First-principles data

## Sr3Au6Sn5 (Pmmn)
r2SCAN meta-GGA results
Sr-4d N(E_F) per eV per Sr atom: 0.39
Au-5d N(E_F) per eV per Au atom: 0.094
Sn-5s N(E_F) per eV per Sn atom: 0.043
Sn-5p N(E_F) per eV per Sn atom: 0.49

## Ti13Bi3 (Amm2)
r2SCAN meta-GGA results
V/N: 18.9 Å³/atom

## LaNiCu4 (P-6m2)
r2SCAN meta-GGA results
11 component of the elastic stiffness tensor in Voigt notation: 170 GPa
12 component of the elastic stiffness tensor in Voigt notation: 89.2 GPa
13 component of the elastic stiffness tensor in Voigt notation: 84.8 GPa
33 component of the elastic stiffness tensor in Voigt notation: 204 GPa
44 component of the elastic stiffness tensor in Voigt notation: 36.8 GPa

## BaSn5 (Immm)
r2SCAN meta-GGA results
lightness (L*): 88
CIELAB a*: 0.00
colour coordinate b*: 0.00
C*: 1